First-principles data

| Formula | Symmetry | Functional | Result |
|---|---|---|---|
| intermetallic NbCoRuGa | F-43m, no. 216 | r²SCAN | Nb 4d PDOS at E_F (states/eV/Nb atom) 0.44; Co 3d PDOS at E_F (states/eV/Co atom) 0.38; Ru 4d PDOS at E_F (states/eV/Ru atom) 0.33; Ga 4s PDOS at E_F (states/eV/Ga atom) 0.011; Ga 4p PDOS at E_F (states/eV/Ga atom) 0.19 |
| SrCaNi4Sn2 | P-6m2 | r²SCAN | Sr 4d PDOS at E_F (states/eV/Sr atom) 0.29; Ca 3d PDOS at E_F (states/eV/Ca atom) 0.20; Ni 3d PDOS at E_F (states/eV/Ni atom) 0.62; Sn 5s PDOS at E_F (states/eV/Sn atom) 0.023; Sn 5p PDOS at E_F (states/eV/Sn atom) 0.45 |
| V12RhSn3 | Pmmm | r²SCAN | V 3d PDOS at E_F (states/eV/V atom) 1.03; Rh 4d PDOS at E_F (states/eV/Rh atom) 0.36; Sn 5s PDOS at E_F (states/eV/Sn atom) 0.014; Sn 5p PDOS at E_F (states/eV/Sn atom) 0.14 |
| ordered SrIn2.5Ga1.5 | P-4m2, no. 115 | r²SCAN | Sr 4d PDOS at E_F (states/eV/Sr atom) 0.14; In 5s PDOS at E_F (states/eV/In atom) 0.054; In 5p PDOS at E_F (states/eV/In atom) 0.17; Ga 4s PDOS at E_F (states/eV/Ga atom) 0.033; Ga 4p PDOS at E_F (states/eV/Ga atom) 0.17 |
| nickel palladium telluride (NiPd14Te) | Amm2, no. 38 | r²SCAN | Ni 3d PDOS at E_F (states/eV/Ni atom) 1.25; Pd 4d PDOS at E_F (states/eV/Pd atom) 1.16; Te 5s PDOS at E_F (states/eV/Te atom) 0.092; Te 5p PDOS at E_F (states/eV/Te atom) 0.46 |
| CuAuSb | P4/nmm | r²SCAN | Cu 3d PDOS at E_F (states/eV/Cu atom) 0.14; Au 5d PDOS at E_F (states/eV/Au atom) 0.12; Sb 5s PDOS at E_F (states/eV/Sb atom) 0.052; Sb 5p PDOS at E_F (states/eV/Sb atom) 0.62 |
| intermetallic WRuIr6 | P4/mmm, no. 123 | r²SCAN | W 5d PDOS at E_F (states/eV/W atom) 0.77; Ru 4d PDOS at E_F (states/eV/Ru atom) 1.80; Ir 5d PDOS at E_F (states/eV/Ir atom) 0.61 |
| lanthanum ruthenium carbide (LaRu2C2) | Fddd, no. 70 | r²SCAN | La 5d PDOS at E_F (states/eV/La atom) 0.73; La 4f PDOS at E_F (states/eV/La atom) 0.10; Ru 4d PDOS at E_F (states/eV/Ru atom) 0.58; C 2p PDOS at E_F (states/eV/C atom) 0.19 |